Calculated properties

Sr₃Cr₂O₈ (R3̄m, No. 166), neutral N interstitial defect, 26 atoms/cell; r2SCAN-L (remark: doubtful: differences from other cells or methods may come from unequal k-meshes, smearings or other settings); maximum site-projected spin moment 0.746 μ_B
KMnCl₃ (P2₁/m, No. 11); r2SCAN+rVV10 (remark: not the ground state); maximum site-projected spin moment 4.439 μ_B [expt.: KMnCl3 (β, Pnma): ordered moment = 3.78 μB (for Mn, spiral magnetic structure)]